Computed values

When a (101) slab of Mg2Y3Sc (thickness ≈ 14 Å, indexed as {301} in the underlying tetragonal cell, Ca substituted for the outermost Mg) is calculated with DFT-PBEsol, the density of states within about 0.2 eV of the Fermi level is 1.644 states/eV per atom. When a (110) slab of Sr3MgIn2 (film thickness ~9 Å) is calculated with WC, the density of states within about 0.2 eV of the Fermi level is 0.949 states/eV per atom. We ran rev-vdW-DF2 on tetragonal VRuCoGa (#99) and found that its density of states within about 0.2 eV of the Fermi level is 0.919 states/eV per atom, its mean Fermi velocity is 1.725 10⁵ m/s, its spin polarisation near the Fermi level is 22.92 % and its largest spin moment on one atom is 0.516 μB. When hexagonal TaNb2VN4 (#187) is calculated with hybrid DFT (HSE06), the density of states within about 0.2 eV of the Fermi level is 0.034 states/eV per atom.